| crystal | symmetry | case | functional | result |
|---|---|---|---|---|
| Ba2CuGa7 | No. 99 | neutral Ba self-interstitial, 30-atom supercell | DFT-HSE06 | average DOS within approximately ±0.4 eV of the Fermi level 0.278 states/eV per atom |
| SrLa2Ag | P4mm | Y substituting for Sr, 1 in 8 | DFT-r2SCAN | average DOS within approximately ±0.4 eV of the Fermi level 1.164 states/eV per atom |
| Heusler Co2FeSi | - | As on the Fe site, 1/8 substitution | HSEsol | average DOS within approximately ±0.4 eV of the Fermi level 0.114 states/eV per atom; spin polarization around the Fermi energy 99.78 %; total spin moment per cell 45 μ_B; largest atomic spin magnetic moment 3.327 μ_B |
| IrPt3Ge4 | No. 6 | neutral Ge-site vacancy (next to 1 Ir and 5 Pt), 32-atom supercell | r2SCAN+D3(BJ)-ATM+SOC | average DOS within approximately ±0.4 eV of the Fermi level 0.270 states/eV per atom |
| CuRu11Ir15Co9 | No. 157 | - | HSEsol | average DOS within approximately ±0.4 eV of the Fermi level 0.684 states/eV per atom; spin polarization around the Fermi energy 4.13 %; largest atomic spin magnetic moment 2.251 μ_B |
| FeBi2O6 | P42/mnm | Ti substituting for Bi, 1 in 8 | DFT-r2SCAN | average DOS within approximately ±0.4 eV of the Fermi level 0.131 states/eV per atom; spin polarization around the Fermi energy -26.06 %; total spin moment per cell 17.15 μ_B; largest atomic spin magnetic moment 3.993 μ_B |
| Ti2GaN | No. 194 | In on the Ti site, 1/16 substitution | r2SCAN+D3(BJ) | average DOS within approximately ±0.4 eV of the Fermi level 0.421 states/eV per atom |
| HfZrCoSi2 | No. 12 | - | DFT-r2SCAN | average DOS within approximately ±0.4 eV of the Fermi level 0.573 states/eV per atom |